First-principles data

| Compound | Symmetry | System | Method | Computed direct gap E_g,dir [eV] | lab value |
|---|---|---|---|---|---|
| ZnGeO3 | P-1 | lattice fixed to that of ZnTiO3 | BEEF-vdW | 1.962 | - |
| orthorhombic LaTaO4 | - | - | CAM-B3LYP | 8.139 | - |
| InAl3Se4 | P63mc | on the lattice of InAl3Te4 | HSE06+D3(BJ) | 1.274 | - |
| pyrochlore Sc2Si2O7 | Fd-3m | - | DD-RSH-CAM | 7.610 | - |
| CdZn3S3Se | Pmm2 | - | HSE06 | 2.593 | - |
| Ba2LaNbO6 | C2/m | - | HSE06 | 4.718 | - |
| Ba2OTe | P4/nmm | - | HSE06 | 2.647 | optical gap = 3.0 eV (approximate value) |
| CsNaLi2Sn2S4 | Cm | - | HSE06 | 2.373 | - |